Simulation summary

Ca3Se2S in Immm / r2SCAN+rVV10 / elastic constant (C11): 107 GPa / elastic constant (C12): 20.5 GPa / elastic constant (C13): 43.0 GPa / elastic constant (C22): 129 GPa / elastic constant (C23): 20.4 GPa / elastic constant (C33): 107 GPa
Mg8Ag2Au in C2/m / r2SCAN / elastic constant (C11): 78.5 GPa / elastic constant (C12): 22.9 GPa / elastic constant (C13): 33.8 GPa / elastic constant (C22): 104 GPa / elastic constant (C23): 43.5 GPa / elastic constant (C33): 94.6 GPa
Ti2IrTe6 in #12 / r2SCAN+rVV10 / elastic constant (C46): 3.1 GPa
6H-Ba3FeRu2O9 / r2SCAN+U / elastic constant (C11): 233 GPa / elastic constant (C12): 85.8 GPa / elastic constant (C13): 75.2 GPa / elastic constant (C33): 238 GPa / elastic constant (C44): 55.1 GPa